Simulation summary

DFT-r2SCAN gives Ta₄CoSi (space group No. 97) (uniaxially strained by +1.6% along [110]) a mean transverse normal strain of -0.433 %.
DFT-r2SCAN predicts that RuPt2Al4 (space group R-3m) (+2% uniaxial strain along [0001]) has a mean transverse normal strain of -0.525 %.
DFT-r2SCAN predicts that Zn₂GeSiN₄ (space group No. 121) (uniaxially strained by -1% along [001]) has a mean transverse normal strain of 0.325 %.
r2SCAN+D3(BJ) gives Sn₃SeS₅ (space group No. 146) (uniaxially strained by -2.25% along [11-20]) a mean transverse normal strain of 0.608 %.
DFT-HSE06 predicts that MgCdSTe (space group No. 156) (uniaxially strained by -0.5% along [0001]) has a mean transverse normal strain of 0.159 %.
DFT-r2SCAN gives BaSnF₆ (space group No. 166) (uniaxially strained by -1% along [11-20]) a mean transverse normal strain of 0.308 %.
DFT-r2SCAN predicts that ordered Zn₀.₅Cd₀.₅O (space group No. 123) (uniaxially strained by +2.4% along [001]) has a mean transverse normal strain of -0.788 %.
DFT-PBEsol gives hcp Co (space group P63/mmc) (+2% uniaxial strain along [1-100]) a mean transverse normal strain of -0.533 %.
r2SCAN+D3(BJ) gives TiPtS₂Se₂ (space group No. 156) (uniaxially strained by -2% along [1-100]) a mean transverse normal strain of 0.658 %.
DFT-HSE06 predicts that ordered Cd₀.₆Hg₀.₄S (space group No. 160) (uniaxially strained by -3% along [0001]) has a mean transverse normal strain of 0.896 %.
DFT-r2SCAN gives anatase TiO2 (space group I41/amd) (+1% uniaxial strain along [110]) a mean transverse normal strain of -0.414 %.
r2SCAN+D3(BJ) predicts that Ta2Se (space group P4/nmm) (-2.4% uniaxial strain along [110]) has a mean transverse normal strain of 0.777 %.
DFT-r2SCAN gives SrMgAgSn2 (space group I-4m2) (+1.5% uniaxial strain along [001]) a mean transverse normal strain of -0.389 %.
DFT-HSE06 gives Ga2Al5As2Sb5 (space group R3m) (+1.2% uniaxial strain along [0001]) a mean transverse normal strain of -0.232 %.
DFT-r2SCAN gives Al₃PAs₂ (space group No. 186) (uniaxially strained by -1% along [1-100]) a mean transverse normal strain of 0.242 %.
DFT-r2SCAN predicts that RuRh₂Pt (space group No. 119) (uniaxially strained by +0.5% along [001]) has a mean transverse normal strain of -0.153 %.
DFT-HSE06 predicts that SnSe₂ (space group No. 122) (uniaxially strained by -4.5% along [110]) has a mean transverse normal strain of 0.954 %.
DFT-PBEsol predicts that TiNbO₄ (space group No. 119) (uniaxially strained by +1% along [001]) has a mean transverse normal strain of -0.262 %.
r2SCAN+D3(BJ) gives TiSn₃S₆Te₂ (space group No. 156) (uniaxially strained by -1.5% along [11-20]) a mean transverse normal strain of 0.396 %.
DFT-r2SCAN predicts that AlN (space group No. 160) (uniaxially strained by -1.6% along [0001]) has a mean transverse normal strain of 0.273 %.
r2SCAN+D3(BJ) gives 1T-HfS2 (space group P-3m1) (+1.2% uniaxial strain along [1-100]) a mean transverse normal strain of -0.212 %.
DFT-PBEsol gives Sc2InAlN4 (space group R-3m) (+2% uniaxial strain along [0001]) a mean transverse normal strain of -0.351 %.
DFT-r2SCAN gives MgPb3SnS5 (space group R3m) (-1.2% uniaxial strain along [0001]) a mean transverse normal strain of 0.412 %.
r2SCAN+D3(BJ) predicts that ordered AuBr₀.₅I₀.₅ (space group No. 113) (uniaxially strained by +0.5% along [110]) has a mean transverse normal strain of -0.173 %.